DFT results

Q: What does DFT (r2SCAN) give for a neutral Br vacancy ($\mathrm{V_{Br}}$) in Cs$_{2}$ScCoBr$_{6}$ [P$\bar{3}$m1] (supercell of 30 atoms)?
A: The total spin magnetic moment of the cell is 4.999 μB and the maximum local spin moment is 1.972 μB.

Q: What does hybrid DFT (HSE06) give for a neutral Ca vacancy ($\mathrm{V_{Ca}}$) in BaCaZnS$_{3}$ [Cmcm] (supercell of 36 atoms) (remark: doubtful)?
A: The total spin magnetic moment of the cell is 2 μB.

Q: What does RS-DDH give for a neutral K vacancy ($\mathrm{V_{K}}$) in KTaN$_{2}$ [I$\bar{4}$2d] (supercell of 32 atoms) (remark: doubtful)?
A: The total spin magnetic moment of the cell is 0.500 μB and the maximum local spin moment is 0.078 μB.

Q: What does LDA+U give for Pt incorporated on the Cr sublattice ($\mathrm{Pt_{Cr}}$) in potassium chromite [C2/m] (1 out of 8) (remark: doubtful: the run may have ended in a false, metastable or unconverged electronic or spin state)?
A: The total spin magnetic moment of the cell is 2 μB.

Task: estimate the DFT (r2SCAN) result for Te incorporated on the Cl sublattice ($\mathrm{Te_{Cl}}$) in Cs$_{2}$CaCl$_{2}$I$_{2}$ [I4/mmm] (1 out of 10).
Answer: total spin magnetic moment of the cell 1 μB and maximum local spin moment 0.574 μB

Task: estimate the DFT (PBEsol) result for Bi incorporated on the Ti sublattice ($\mathrm{Bi_{Ti}}$) in LN-type zinc metatitanate (1 out of 8).
Answer: total spin magnetic moment of the cell 0.926 μB and maximum local spin moment 0.121 μB

Q: What does HISS give for Bi incorporated on the vanadium sublattice ($\mathrm{Bi_{V}}$) in a sheet of TiV$_{2}$Se$_{6}$ (1 out of 6)?
A: The total spin magnetic moment of the cell is 7.506 μB and the maximum local spin moment is 1.897 μB.

Q: What does optPBE-vdW give for Pt incorporated on the Mo sublattice ($\mathrm{Pt_{Mo}}$) in scheelite-type calcium molybdenum oxide (1 out of 4)?
A: The total spin magnetic moment of the cell is 2 μB and the maximum local spin moment is 0.675 μB.

Task: estimate the hybrid DFT (HSE06) result for Zn substituting for In in InAl5P3Sb3 [P3m1] (1 in 4) (remark: doubtful).
Answer: total spin magnetic moment of the cell 0.000 μB and maximum local spin moment 0.000 μB

Q: What does DFT (PBEsol) give for As incorporated on the O sublattice ($\mathrm{As_{O}}$) in BaCu$_{2}$O$_{2}$ [I4$_{1}$/amd] (1 out of 12)?
A: The total spin magnetic moment of the cell is 0.984 μB and the maximum local spin moment is 0.165 μB.

Q: What does DFT (r2SCAN) give for N incorporated on the C sublattice ($\mathrm{N_{C}}$) (site 6 of 8) in TiSi$_{7}$C$_{8}$ [Cm] (1 out of 16) (remark: doubtful: the moment doesn't fit the electron count, so bands are partly filled on this k-mesh)?
A: The total spin magnetic moment of the cell is 0.817 μB and the maximum local spin moment is 0.255 μB.

Task: estimate the DFT (LDA) result for Na incorporated on the Sr sublattice ($\mathrm{Na_{Sr}}$) in Sr$_{2}$OsH$_{6}$ [Fm$\bar{3}$m] (1 out of 8).
Answer: total spin magnetic moment of the cell 0.996 μB and maximum local spin moment 0.225 μB

Task: estimate the MS-PBEl result for a neutral Ga vacancy ($\mathrm{V_{Ga}}$) (site 6 of 7) in Ga$_{7}$N$_{2}$P$_{3}$As$_{2}$ [P1] (supercell of 28 atoms) (remark: doubtful: the moment doesn't fit the electron count, so bands are partly filled on this k-mesh).
Answer: total spin magnetic moment of the cell 0.538 μB and maximum local spin moment 0.153 μB

Task: estimate the MGGAC result for O substituting for N in antiferroelectric NaCN [Pmmn] (1 in 16).
Answer: total spin magnetic moment of the cell 1.002 μB and maximum local spin moment 0.320 μB

Task: estimate the LAK result for Sc substituting for Ti in HfTiO4 [Pnc2] (1 in 4).
Answer: total spin magnetic moment of the cell 1 μB and maximum local spin moment 0.168 μB

Q: What does PBEsol+D3(BJ) give for Ge incorporated on the N sublattice ($\mathrm{Ge_{N}}$) in Ba$_{4}$N$_{2}$FBr [R$\bar{3}$m] (1 out of 8)?
A: The total spin magnetic moment of the cell is 1 μB and the maximum local spin moment is 0.371 μB.

Q: What does PBEsol+D3(BJ) give for In incorporated on the Mg sublattice ($\mathrm{In_{Mg}}$) (site 2 of 2) in Mg$_{2}$CdZn$_{3}$Te$_{6}$ [P1] (1 out of 4) (remark: doubtful)?
A: The total spin magnetic moment of the cell is 0.055 μB and the maximum local spin moment is 0.008 μB.

Task: estimate the DFT (PBEsol) result for Ti incorporated on the Bi sublattice ($\mathrm{Ti_{Bi}}$) in SrBi$_{2}$O$_{6}$ [P$\bar{3}$1m] (1 out of 6).
Answer: total spin magnetic moment of the cell 1 μB and maximum local spin moment 0.143 μB

Q: What does MGGAC give for C substituting for O (6-fold site) in Ba3SrTa2O9 [P-3m1] (11.1% C)?
A: The total spin magnetic moment of the cell is 2.006 μB.

Q: What does DFT (LDA) give for Te incorporated on the I sublattice ($\mathrm{Te_{I}}$) (site 2 of 3) in germanium(II) iodide [R$\bar{3}$m] (4.17% Te-doped) (remark: doubtful: the moment doesn't fit the electron count, so bands are partly filled on this k-mesh)?
A: The total spin magnetic moment of the cell is 0.567 μB and the maximum local spin moment is 0.082 μB.

Task: estimate the DFT (PBEsol) result for Mn incorporated on the Ti sublattice ($\mathrm{Mn_{Ti}}$) in TiNb$_{2}$Al$_{2}$ [P4/mbm] (1 out of 6) (remark: doubtful).
Answer: total spin magnetic moment of the cell 1.738 μB

Task: estimate the r²SCAN+rVV10 result for Ge incorporated on the Nb sublattice ($\mathrm{Ge_{Nb}}$) in wolframite-type scandium orthoniobate [P2/c] (1 out of 8).
Answer: total spin magnetic moment of the cell 1 μB and maximum local spin moment 0.326 μB

Q: What does OFR2 give for Fe substituting for Zn (site 3 of 3) in Zn5S2Se3 [Cm] (1 in 15)?
A: The total spin magnetic moment of the cell is 4 μB and the maximum local spin moment is 3.308 μB.

Q: What does DFT (r2SCAN) give for Si incorporated on the P sublattice ($\mathrm{Si_{P}}$) in Na$_{3}$Sr$_{3}$P$_{2}$Sb [P31m] (1 out of 6)?
A: The total spin magnetic moment of the cell is 0.998 μB and the maximum local spin moment is 0.178 μB.

Task: estimate the mTASK result for Pd incorporated on the Y sublattice ($\mathrm{Pd_{Y}}$) in wakefieldite (yttrium vanadate) (1 out of 8).
Answer: total spin magnetic moment of the cell 1 μB and maximum local spin moment 0.641 μB

Task: estimate the rVV10 result for In substituting for Cr in L12 CrPt3 [Pm-3m] (1 in 8) (remark: doubtful).
Answer: total spin magnetic moment of the cell 18.35 μB

Q: What does AM05 give for Ru substituting for Zn in wurtzite ZnSe [P63mc] (1 in 18) (remark: doubtful: a missing or small moment may come from starting with too little spin, or none)?
A: The total spin magnetic moment of the cell is 1.999 μB and the maximum local spin moment is 1.264 μB.

Q: What does DFT (PBEsol) give for Cd substituting for Sn in MnCo2Sn [Fm-3m] (25% Cd)?
A: The total spin magnetic moment of the cell is 18.52 μB and the maximum local spin moment is 3.081 μB.

Q: What does r²SCAN+D3(BJ)-ATM give for Mo incorporated on the Ga sublattice ($\mathrm{Mo_{Ga}}$) in gallium monosulfide [R$\bar{3}$m] (1 out of 14)?
A: The total spin magnetic moment of the cell is 1 μB and the maximum local spin moment is 0.679 μB.

Q: What does DFT (PBEsol) give for a neutral In vacancy ($\mathrm{V_{In}}$) (site 1 of 4) in In$_{4}$Ga$_{3}$PAs$_{6}$ [P1] (supercell of 28 atoms) (remark: doubtful)?
A: The total spin magnetic moment of the cell is 0.312 μB and the maximum local spin moment is 0.063 μB.

Q: What does rVV10 give for Bi$_{2}$CN$_{17}$ [P1] (close dopant pair) (remark: doubtful: the cell isn't fully relaxed)?
A: The total spin magnetic moment of the cell is 2 μB, the maximum local spin moment is 0.437 μB and the pair binding energy (negative = bound) is -1.609 eV.

Q: What does DFT (PBEsol) give for Te incorporated on the Br sublattice ($\mathrm{Te_{Br}}$) (site 4 of 5) in Y$_{6}$NiBr$_{10}$ [P$\bar{1}$] (1 out of 20) (remark: doubtful)?
A: The total spin magnetic moment of the cell is 0.499 μB and the maximum local spin moment is 0.024 μB.